At the r²SCAN level, tetragonal titanium dioxide (P4_2/mnm, #136) (rutile-type structure, uniaxial tension along [100], other stresses relaxed) (remark: on a k-mesh that may miss the band edges; past the first instability in r2SCAN) shows a computed E_gap (tensile strain = 32.5%) of 1.98 eV and a computed E_gap (tensile strain = 35%) of 2.01 eV.